Computed values

Within PBEsol on HSE06 geometries, a pair made of a vacant arsenic site and the hydrogen interstitial in GaAs (charge +1, spin 1/2, about Cs symmetry, nucleus: As with 4 Ga at 2.44 to 2.48 Å, 2.48 Å from the atom with the most spin, mean of 2 alike) (remark: this charge is never the stable one) is found to have a ⁷⁵As nuclear quadrupole coupling constant of 26.8 MHz and an integrated spin magnetization in the atom's Voronoi volume of 0.033 electrons.

Within PBEsol on HSE06 geometries, a pair made of an aluminum substitutional on silicon and an arsenic substitutional on silicon in α-quartz SiO₂ in P3₂21 (charge +1, spin 1/2, about C1 symmetry, nucleus: As with 4 O at 1.65 to 1.68 Å, part of the defect, 4.05 Å from the atom with the most spin) (remark: HSE06, which gave the structure, may spread the hole too far) is found to have a ⁷⁵As nuclear quadrupole coupling constant of -32.3 MHz and an integrated spin magnetization in the atom's Voronoi volume of 0.000 electrons.

A pair made of an arsenic substitutional on silicon and the hydrogen interstitial in 4H-SiC in P6₃mc (4H polytype, charge +1, spin 1/2, on the quasi-cubic site of Si, about Cs symmetry, nucleus: As with 3 C at 1.92 Å, part of the defect and with the most spin) was studied in r2SCAN on HSE06 geometries (remark: this charge is never the stable one), where its ⁷⁵As nuclear quadrupole coupling constant equals 9.74 MHz and its integrated spin magnetization in the atom's Voronoi volume equals 0.367 electrons.